Within BLYP, a free-standing 2D crystal of CoPtSe4 (remark: doubtful) is found to have a work function of 5.31 eV.